Calculated properties

1. pre-reactive complex for the protonolysis reaction AlH(CH3)2 + HCOOH → AlH(HCOO)(CH3) + CH4 in the gas phase, multiplicity = 1: r2SCAN-D4//ωB97X-D3(BJ) (remark: not checked against measurements) enthalpy change from the free reactants at 298 K -89.6 kJ mol⁻¹
2. amorphous InGaZnO4 (a-InGaZnO4), O atom (bonded to 1 In and 2 Ga; 3.30 Å from the defect) at an O vacancy (charge 0; the missing O was bonded to 2 In and 1 Ga; nearest metals In at 1.9 Å, In at 1.9 Å, Ga at 3.0 Å, In at 3.1 Å and Ga at 3.5 Å): LAK on r2SCAN geometries (remark: such values missed their lab check; a learned potential made the glass) ¹⁷O quadrupole coupling C_Q (eQV_zz/h) 4.25 MHz
3. sinoite (Si2N2O), Fe(Si) defect, charge -2, spin 2, about C1 symmetry, nucleus: Fe with 1 O at 1.88 Å and 3 N at 1.98 Å, part of the defect and with the most spin: r2SCAN on HSE06 geometries (remark: transition-metal guests' couplings missed their lab check; the orbital term is left out, and may be large) isotropic hyperfine constant a of iron-57 -12.9 MHz, iron-57 axial hyperfine constant (A∥ − A_iso)/2 5.12 MHz
4. SiO2 (amorphous, 4.1 surface F per nm²), reacted butanal (inserted into a surface Si-O bond), surface coverage 0.69 nm⁻²: r2SCAN on r2SCAN+rVV10 geometries (remark: one small patch, and a learned potential made the glass; the surface is metastable, as it has a lower form; other products may be lower) change in the vacuum energy level from the adsorbate-free to the adsorbate-covered surface -0.33 eV
5. bare Mo(110) surface relative to amorphous SiO2 with 4.1 OH nm⁻², initial uptake of MoCl5 after the inhibitor diethyl disulfide (100 Pa; a layer with a one-molecule gap in each cell wherever it stays), precursor pressure of 10 Pa: transition-state theory on rev-vdW-DF2//r2SCAN+rVV10 (no better than guessing on published processes) (remark: this method missed its lab check on sticking probabilities; first steps on ideal surfaces, not a film's selectivity; one patch of a glass that a learned potential made; the slab has a lower form; this approach missed its lab check on selectivity; uptake on Mo(110) is rough; uptake on SiO2 may be too low) log10 uptake rate on Mo(110) minus log10 uptake rate on SiO2 at 250 °C 2.0, log10 uptake rate on Mo(110) minus log10 uptake rate on SiO2 at 400 °C 2.5, log10 uptake rate on Mo(110) minus log10 uptake rate on SiO2 at 550 °C 2.8
6. SiI3CH3 adsorbed on Si-terminated TiSi(210) (axes b < c < a): detailed balance with unit sticking on optB88-vdW//rev-vdW-DF2 (remark: the same calculation in rev-vdW-DF2 missed its lab check on binding energies; an adsorbate has partly split; some starts fell apart, so it may be short-lived) log₁₀ of the desorption rate coefficient in s⁻¹ at 200 °C -3.6, log₁₀ of the desorption rate coefficient in s⁻¹ at 300 °C -0.1, log₁₀ of the desorption rate coefficient in s⁻¹ at 400 °C 2.4
7. gas-phase DI channel e⁻ + Ge(GeH3)Cl3 → 2e⁻ + Ge(GeH3)Cl2⁺ + Cl: ωB97M-V//ωB97X-D3(BJ) (remark: not checked against measurements) thermochemical threshold at 0 K 11.30 eV
8. CoSi in P213, O trapped at a vacancy of Co, O next to 2 Si and 1 Co: r2SCAN closest O-Si contact 1.72 Å, closest O-Co contact 1.94 Å, O offset from the closest perfect-lattice Co position (a vacancy) 1.14 Å
9. Mo/Mo(111), periodic surface cell of 1.2 square nanometres: optB88-vdW//rev-vdW-DF2 (remark: not checked against measurements) ΔE_f per adsorbate at 0.8 nm^-2 vs. Mo(s), mean 0.19 eV, ΔE_f per adsorbate at 5.8 nm^-2 vs. Mo(s), mean -0.01 eV, ΔE_f per adsorbate at 17.5 nm^-2 vs. Mo(s), mean 0.01 eV
10. hydroxylated wz-ZnO(0001) slab with a bridging OH surface density of 5.6 nm⁻², MoO2Cl2 adsorbed, A = 1.08 nm², P = 10 Pa: transition-state theory on rev-vdW-DF2//r2SCAN+rVV10 (remark: not checked against measurements; includes a rearrangement of the surface; the polar slab has an unscreened field) log10 θ_mol,eq (fractional, non-reactive) at 250 °C 0.0
11. HF-induced Ge-H cleavage in GeH(GeH3)2-H (Ge cluster model, aqueous), direct mechanism with no adduct intermediate, 6 additional explicit waters, etchant concentration 1 mol/L: ωB97M-V/SMD//B3LYP-D4 (remark: this method missed its lab check; ωB97M-V's barriers for Ge and SiGe are far above those from measured etch rates) gas-phase electronic contribution to ΔG‡ at 25 °C 99.7 kJ mol⁻¹, contribution of implicit solvation to the free energy of activation at 25 °C -16.6 kJ mol⁻¹, zero-point vibrational energy (ZPVE) contribution to the Gibbs energy of activation at 25 °C -1.0 kJ mol⁻¹, thermal enthalpy correction to ΔG‡ (excluding ZPE) at 25 °C 1.5 kJ mol⁻¹, entropic contribution (−TΔS‡) to the Gibbs free energy of activation at 25 °C 53.3 kJ mol⁻¹
12. gaseous Ga(SH)3, name: tris(sulfanyl)gallium: binary-encounter-Bethe (BEB) theory on Hartree-Fock orbitals with an ωB97M-V threshold (remark: not checked against measurements) electron-impact ionisation rate coefficient for Maxwellian electrons at kT = 2 eV 4.8e-16 m³/s, electron-impact ionisation rate coefficient for Maxwellian electrons at kT = 3 eV 3.8e-15 m³/s, electron-impact ionisation rate coefficient for Maxwellian electrons at kT = 5 eV 2.4e-14 m³/s, electron-impact ionisation rate coefficient for Maxwellian electrons at kT = 10 eV 1.1e-13 m³/s
13. surface reaction Hf(NH2)Br_ads → Hf(NH2)_ads + Br_ads on HfN(100), Hf/N termination: rev-vdW-DF2 (remark: this method missed its lab check; the program warned about an electronic state; the top lies below the separated reactants or products) barrier height from the adsorbed reactant to the transition state 0.96 eV
14. Na interstitial in a-La2O3, in the +1 charge state, mean over the most stable site of each cell: r2SCAN (remark: this method missed its lab check; a learned potential made the glass) minimum interatomic distance to Na 2.31 Å
15. gas-phase dissociative electron attachment e⁻ + Si(NH2)(OMe) → Si(NH2)⁻ + OCH3: CCSD(T)//ωB97X-D3(BJ) (remark: not checked against measurements; a ground state's spin is unsure) thermochemical threshold at 0 K 4.62 eV
16. Te-substituted HfO2 with the tetragonal P42/nmc structure and an Te cation fraction of 12.5%, fully relaxed Hf28Te4O64 supercell, one special quasi-random structure: r2SCAN+rVV10 (remark: not checked against measurements; the tetragonal cell is distorted, and is tetragonal only on average) one third of the trace of the optical dielectric tensor 4.88